First-principles data

According to PBE+D3(BJ), monoclinic Cd$_2$SbPS$_6$ (No. 8) has an enthalpy of formation of -0.4 eV atom⁻¹. At the DFT (r2SCAN) level, In2ScGaAl4O12 (P1) shows an enthalpy of formation of -2.7 eV atom⁻¹. At the PET-OMat-S (machine-learned potential) level, SiSn (Pmm2) shows an enthalpy of formation of 0.2 eV atom⁻¹. At the DFT-LDA level, rhombohedral Zn$_3$CdS$_3$Se (No. 160) (remark: doubtful: it includes the strain energy of another functional's geometry) shows an enthalpy of formation of -0.8 eV atom⁻¹.